Compound	Case	Functional	Distance from the Sc solute to the nearest Cu atom [Å]	net Bader charge of the Sc solute [e]	V$_{Voronoi}$ of the Sc solute [Å3]
Sc at the Σ5 (210)[001] symmetric tilt grain boundary in fcc Cu	most stable site, one solute atom per 0.86 nm²	r²SCAN	2.57	1.60	14.7